{"compound": "LaF3(0001)", "system": "reaction La* + F* + CH3SH(g) → La(SCH3)* + HF(g) at a top La atom (originally bonded to 9 F), 1.33 nm² cell", "method": "rev-vdW-DF2//r2SCAN+rVV10", "remark": "not checked against measurements", "reaction energy of ligand uptake [eV]": 0.68}
{"compound": "a-HfF4", "system": "reaction Hf* + F* + SiCl4(g) → HfCl* + SiFCl3(g) at a top Hf atom (originally bonded to 6 F), in-plane supercell area: 1.39 nm2", "method": "r2SCAN+rVV10", "remark": "not checked against measurements; one site of one small amorphous model", "reaction energy of ligand uptake [eV]": -0.36}
{"compound": "ScF3(100) (6-fold coordinated site)", "system": "reaction ScCl* + F* + HCl(g) → ScCl2* + HF(g) at a top Sc atom (originally bonded to 6 F), in-plane supercell area: 1.62 nm2", "method": "r2SCAN+rVV10", "remark": "not checked against measurements", "reaction energy of ligand uptake [eV]": 0.04}
{"compound": "bare amorphous HfO2", "system": "reaction Hf(hfac)2* + Hhfac(g) → Hf(hfac)3* + H* (on O) at a top Hf atom (originally bonded to 5 O), 1.19 nm² cell", "method": "r2SCAN+rVV10", "remark": "not checked against measurements; a state may be metastable; crowded by its periodic images; one patch of a glass that a learned potential made", "reaction energy of ligand uptake [eV]": -1.61}
{"compound": "HfF4 surface with (100) orientation", "system": "reaction HfI2* + F* + HI(g) → HfI3* + HF(g) at a top Hf atom (originally bonded to 6 F), in-plane supercell area: 1.52 nm2", "method": "rev-vdW-DF2//r2SCAN+rVV10", "remark": "not checked against measurements; a state may be metastable", "reaction energy of ligand uptake [eV]": 0.99}
{"compound": "α-AlF3(01-12) at its fivefold-coordinated site", "system": "reaction Al(NH2)* + F* + NH3(g) → Al(NH2)2* + HF(g) at a top Al atom (originally bonded to 5 F), in-plane supercell area: 1.92 nm2", "method": "rev-vdW-DF2//r2SCAN+rVV10", "remark": "not checked against measurements", "reaction energy of ligand uptake [eV]": 0.91}
{"compound": "fluorinated α-Al2O3(0001) with 15.3 F/nm²", "system": "reaction Al* + en(g) → Al(en)* (en = ethylenediamine) at a top Al atom (originally bonded to 3 O and 3 F), in-plane supercell area: 1.37 nm2", "method": "RPBE//r2SCAN+rVV10", "remark": "not checked against measurements", "reaction energy of ligand uptake [eV]": 0.02}
{"compound": "beta-ZrF4 (-111)", "system": "reaction Zr(CH3)3* + F* + CH4(g) → Zr(CH3)4* + HF(g) at a top Zr atom (originally bonded to 6 F), in-plane supercell area: 1.80 nm2", "method": "r2SCAN+rVV10", "remark": "not checked against measurements", "reaction energy of ligand uptake [eV]": 3.87}
{"compound": "fluorinated monoclinic ZrO2(-111), with 18.0 F per nm²", "system": "reaction Zr(OCH3)3* + F* + CH3OH(g) → Zr(OCH3)4* + HF(g) at a top Zr atom (originally bonded to already come out onto the surface, 6.4 Å from its site, and has 6 F), in a rebuilt form of the surface, 1.33 nm² cell", "method": "r2SCAN+rVV10", "remark": "not checked against measurements; includes a rearrangement of the surface; the surface has many rebuilt forms, and lower ones may exist; the surface is metastable, as it has a lower form", "reaction energy of ligand uptake [eV]": 0.35}
{"compound": "LiF surface with (100) orientation", "system": "reaction Li* + F* + CH4(g) → Li(CH3)* + HF(g) at a top Li atom (originally bonded to 5 F), in-plane supercell area: 1.18 nm2", "method": "RPBE//r2SCAN+rVV10", "remark": "not checked against measurements", "reaction energy of ligand uptake [eV]": 3.62}
{"compound": "fluorinated β-Ga2O3 (010) surface with an F coverage of 11.6 nm⁻²", "system": "reaction GaBr* + F* + HBr(g) → GaBr2* + HF(g) at a top Ga atom (originally bonded to 3 F and 2 O), in-plane supercell area: 1.37 nm2", "method": "RPBE//r2SCAN+rVV10", "remark": "not checked against measurements; a state may be metastable; the surface is metastable, as it has a lower form", "reaction energy of ligand uptake [eV]": 0.12}
{"compound": "bare wurtzite ZnO(10-10)", "system": "reaction ZnCl2* + en(g) → ZnCl2(en)* (en = ethylenediamine) at a top Zn atom (originally bonded to 3 O), 1.34 nm² cell", "method": "ωB97M-V//r2SCAN+rVV10", "remark": "not checked against measurements; a state may be metastable", "reaction energy of ligand uptake [eV]": -2.01}
{"compound": "fluorinated rutile SnO2 (110) facet with 9.3 × 10¹⁴ F atoms/cm²", "system": "reaction Sn(hfac)2* + F* + Hhfac(g) → Sn(hfac)3* + HF(g) at a top Sn atom (originally bonded to 5 O and 1 F), in-plane supercell area: 1.29 nm2", "method": "HSE06-D3(BJ)//r2SCAN+rVV10", "remark": "not checked against measurements; a state may be metastable; crowded by its periodic images; sensitive to the slab's thickness", "reaction energy of ligand uptake [eV]": 0.19}
{"compound": "MgF2 surface with (110) orientation", "system": "reaction Mg* + F* + HBr(g) → MgBr* + HF(g) at a top Mg atom (originally bonded to 5 F), in-plane supercell area: 1.58 nm2", "method": "rev-vdW-DF2//r2SCAN+rVV10", "remark": "not checked against measurements; a state may be metastable", "reaction energy of ligand uptake [eV]": 1.04}
{"compound": "GaF3(01-12) plus one GaF3 unit", "system": "reaction Ga(CH3)* + F* + Al(CH3)3(g) → Ga(CH3)2* + AlF(CH3)2(g) at the added Ga atom (originally bonded to 6 F), in-plane supercell area: 2.01 nm2", "method": "RPBE//r2SCAN+rVV10", "remark": "not checked against measurements; a state may be metastable", "reaction energy of ligand uptake [eV]": -1.36}
{"compound": "bare bixbyite In2O3(111)", "system": "reaction In* + Hhfac(g) → In(hfac)* + H* (on O) at a top In atom (originally bonded to 5 O), 1.78 nm² cell", "method": "RPBE//r2SCAN+rVV10", "remark": "not checked against measurements; a state may be metastable", "reaction energy of ligand uptake [eV]": -0.18}
{"compound": "fluorinated anatase TiO2(101) with an F coverage of 10.3 nm⁻²", "system": "reaction Ti(acac)3* + F* + Sn(acac)2(g) → Ti(acac)4* + SnF(acac)(g) at a top Ti atom (originally bonded to 4 O and 2 F), in-plane supercell area: 1.16 nm2", "method": "r2SCAN+rVV10", "remark": "not checked against measurements; a state may be metastable; crowded by its periodic images", "reaction energy of ligand uptake [eV]": 0.58}
{"compound": "NiCl2(10-14) plus one NiCl2 unit", "system": "reaction Ni* + Cl* + Hhfac(g) → Ni(hfac)* + HCl(g) at the added Ni atom (originally bonded to 4 Cl), in-plane supercell area: 1.44 nm2", "method": "r2SCAN+rVV10", "remark": "not checked against measurements", "reaction energy of ligand uptake [eV]": -0.75}
{"compound": "fluorinated (111) facet of bixbyite Y2O3 carrying 3.1 F per square nanometre", "system": "reaction YCl2* + F* + HCl(g) → YCl3* + HF(g) at a top Y atom (originally bonded to 3 O and 3 F), in-plane supercell area: 1.94 nm2", "method": "RPBE//r2SCAN+rVV10", "remark": "not checked against measurements; a state may be metastable", "reaction energy of ligand uptake [eV]": 0.29}
{"compound": "amorphous SiO2 surface with an F coverage of 4.1 nm⁻²", "system": "reaction Si* + F* + HCOOH(g) → Si(HCOO)* + HF(g) at a top Si atom (originally bonded to 3 O and 1 F), in-plane supercell area: 1.45 nm2", "method": "HSE06-D3(BJ)//r2SCAN+rVV10", "remark": "not checked against measurements; a state may be metastable; one patch of a glass that a learned potential made", "reaction energy of ligand uptake [eV]": 0.51}
{"compound": "a-AlOF", "system": "reaction Al(NMe2)* + F* + HNMe2(g) → Al(NMe2)2* + HF(g) at a top Al atom (originally bonded to 4 F and 2 O), rebuilt surface, 1.39 nm² simulation cell", "method": "HSE06-D3(BJ)//r2SCAN+rVV10", "remark": "not checked against measurements; one site of one small amorphous model", "reaction energy of ligand uptake [eV]": 0.83}